{"compound": "VFe3Co2", "space_group": "C2/m, no. 12", "method": "r2SCAN", "mean Bader charge (V) [e]": 0.94, "mean Bader charge (Fe) [e]": 0.01, "mean Bader charge (Co) [e]": -0.48}
{"compound": "YVSb3", "space_group": "Pbcm, no. 57", "method": "r2SCAN", "mean Bader charge (Y) [e]": 1.68, "mean Bader charge (V) [e]": 0.81, "mean Bader charge (Sb) [e]": -0.83}